First-principles data

compound	space group	case	functional	remark	result	experiment
rhombohedral MoSeTe	R3m, No. 160	2D sheet, 2L	DFT-LDA	doubtful	ionisation energy 5.43 eV	-
spinel Hf<sub>3</sub>N<sub>4</sub>	-	neutral Hf vacancy (VHf) (6-fold site), 28-atom cell, N-rich growth conditions	PET-OMat-S+D3(BJ) (machine-learned potential)	-	ΔE<sub>f</sub> 7.25 eV	-
InAlSb2	P-4m2	neutral Al-on-Sb antisite, 32-atom cell, from the pure elements	DFT (r2SCAN)	-	ΔE<sub>f</sub> 2.37 eV	-
monoclinic O<sub>4</sub>ScTa	C2/c, No. 15	neutral Sc vacancy (VSc), 24-atom supercell, referenced to the pure elements	r2SCAN+rVV10	doubtful: it includes the strain energy of another functional's geometry	ΔE<sub>f</sub> 15.17 eV	-
trigonal As<sub>3</sub>B<sub>4</sub>In<sub>4</sub>N<sub>4</sub>P	P3m1, No. 156	-	PET-OMat-S (machine-learned potential)	-	second-order elastic constant C<sub>44</sub> 47.87 GPa; Γ-point frequency of the computational cell's topmost phonon branch 906.8 cm^-1; energy of mixing ΔE<sub>mix</sub> (reference states: InBNP and InBNAs, both in space group P3m1) -0.042 meV atom⁻¹	-
SnGeS3Se	P1	-	r2SCAN+D3(BJ)	-	energy of mixing ΔE<sub>mix</sub> (reference states: Sn<sub>2</sub>S<sub>3</sub>Se and Ge<sub>2</sub>S<sub>3</sub>Se, both in space group C2) -3.363 meV atom⁻¹	-
tetragonal In(001)	I4/mmm, No. 139	thickness t = 9.1 Å	DFT-LDA	doubtful: it includes the strain energy of another functional's geometry	surface energy per unit area 0.64 J/m²	In (I4/mmm): mean surface energy 0.674 J/m² (high temperature, near melting point)
orthorhombic Co<sub>2</sub>PdPt(110)	Pmmm, No. 47	thickness t = 8.7 Å	DFT (PBE)	-	magnetic moment per atom 1.15 μB/atom	-
monoclinic ordered Hf<sub>0.5</sub>Ti<sub>0.5</sub>O<sub>2</sub>(100)	C2/m, No. 12	thickness t = 10.1 Å	DFT (PBEsol)	-	surface energy per unit area 1.05 J/m²	-
rhombohedral In<sub>2</sub>NP(11-20)	R3m, No. 160	thickness t = 5.7 Å	DFT (PBEsol)	-	electron affinity 4.60 eV	-
rutile O<sub>2</sub>Sn(100)	-	thickness t = 4.8 Å	DFT (PBEsol)	-	mean nearest-neighbour distance 2.010 angstrom; slab thickness between the outermost nuclei 4.446 angstrom; minimum interatomic distance 2.004 angstrom	-
trigonal Ag<sub>9</sub>Ga<sub>2</sub>Sn	P-3, No. 147	-	DFT (PBEsol)	-	density of electronic states g(E) within roughly 0.4 eV on either side of the Fermi level 0.304 states/eV per atom	-
monoclinic Co<sub>2</sub>FePt<sub>3</sub>(010)	C2/m, No. 12	thickness t = 3.8 Å	WC	-	magnetic moment per atom 1.45 μB/atom	-
tetragonal MoW<sub>2</sub>(001)	I4/mmm, No. 139	thickness t = 18.9 Å	WC	-	work function Φ 4.18 eV	-
orthorhombic MoTaW<sub>2</sub>(010)	Cmm2, No. 35	thickness t = 11.3 Å	DFT (r2SCAN)	-	work function Φ 4.77 eV	-
Se<sub>2</sub>Ta	-	2D sheet	optB88-vdW	doubtful	density of electronic states g(E) within roughly 0.4 eV on either side of the Fermi level 0.662 states/eV per atom	-